DFT results

r2SCAN+rVV10 gives the reaction O-H* + Si(nPr)Cl3 → O-Si(nPr)Cl2* + HCl (Si(nPr)Cl3 = trichloro(propyl)silane) on a-HfO2 slab with 6.7 surface OH per nm² (1.19 nm² periodic slab model) (remark: not checked against measurements; one patch of a glass that a learned potential made; other bonds change too) a reaction energy before product desorption, relative to the separated reactants of -1.15 eV, a reaction energy including product desorption, relative to the separated reactants of -0.85 eV and a desorption energy E_des of the gas-phase product of 0.30 eV.
ωB97M-V//r2SCAN+rVV10 gives the reaction Co(CO)2* + H2 → CoH(CO)2* + H* (with that H on an atom that held the fragment) on product state of O-H* + CoCp(CO)2 → O-Co(CO)2* + CpH on a-SiO2 at 4.1 OH nm⁻² (1.45 nm² periodic slab model) (remark: not checked against measurements; one patch of a glass that a learned potential made; other bonds change too; the precursor's own reaction is doubtful; the slab has a lower form) a reaction energy before product desorption, relative to the separated reactants of 0.30 eV.
rev-vdW-DF2//r2SCAN+rVV10 gives the reaction RuO4 → RuO3* + O* at a full inhibitor layer of diethyl sulfide (bound by Et2S → C2H5S* + C2H5*; 2.2 per nm²) on TiN (100), bare (1.78 nm² periodic slab model) (remark: not checked against measurements; other bonds change too) a reaction energy before product desorption, relative to the separated reactants of -5.09 eV.
rev-vdW-DF2//r2SCAN+rVV10 gives the reaction [C5H14NSi]* + HfCp2Me2 → Me* + [C5H14NSi]Hf(C5H5)2Me* (HfCp2Me2 = bis(cyclopentadienyl)dimethylhafnium) at a full inhibitor layer of (dimethylamino)trimethylsilane (bound by SiMe3(NMe2) → SiC5H14N* + ½ H2; 1.9 per nm²) on clean Ru(0001) (1.57 nm² periodic slab model) (remark: not checked against measurements) a reaction energy before product desorption, relative to the separated reactants of 0.28 eV.